Simulation summary

## KCaBi (space group P4/nmm)
r2SCAN results
calculated E_g (direct): 1.57 eV